compound & space group & functional & result \\
\hline
ScRh2 & Fd-3m & r²SCAN & elastic constant C11 266 GPa; elastic constant C12 150 GPa; elastic constant C44 101 GPa \\
CaSbF5 & P21/c & r²SCAN & CBM effective mass 0.95 m0 \\
Gd3GaO & Pm-3m & r²SCAN & absorptive part of the interband relative permittivity at 0.5 eV 37; absorptive part of the interband relative permittivity at 0.75 eV 31; absorptive part of the interband relative permittivity at 1 eV 25; absorptive part of the interband relative permittivity at 1.25 eV 25; absorptive part of the interband relative permittivity at 1.5 eV 30; absorptive part of the interband relative permittivity at 2 eV 22 \\
Tl3Pr2TbS6 & C2/m & r2SCAN+rVV10 & average volume of thallium atoms by Bader partitioning 30.3 Å³; average volume of praseodymium atoms by Bader partitioning 19.8 Å³; average volume of terbium atoms by Bader partitioning 16.4 Å³; average volume of sulfur atoms by Bader partitioning 30.3 Å³ \\
CsMnF4·2H2O & C2/c & r2SCAN+U & site-projected magnetic moment of Mn 3.30 Bohr magnetons \\
β-LaSc3(BO3)4 & - & r²SCAN & bulk modulus B0 160 GPa \\
LiPN2 & I-42d & r²SCAN & energy separation ΔE to the next valence band 0.39 eV \\
HfZr5 & P6/mmm & r²SCAN & formation energy from the elements 0.0 eV per atom \\